quartz (silica) (space group No. 154), (B(Si) + Zr(Si)) complex, q = -1 | r2SCAN meta-GGA (remark: such values missed their lab check) | initial-state O 1s binding-energy shift from the perfect crystal (one atom 3.2 Å from the defect's centre): -1.29 eV | initial-state Si 2p binding-energy shift from the perfect crystal (one atom 3.2 Å from the defect's centre): -1.10 eV | initial-state Si 2p binding-energy shift from the perfect crystal (one atom 3.5 Å from the defect's centre): -1.12 eV | initial-state Si 2p binding-energy shift from the perfect crystal (one atom 3.7 Å from the defect's centre): -1.04 eV | initial-state Si 2p binding-energy shift from the perfect crystal (one atom 3.8 Å from the defect's centre): -1.22 eV | initial-state Si 2p binding-energy shift from the perfect crystal (one atom 4.1 Å from the defect's centre): -0.96 eV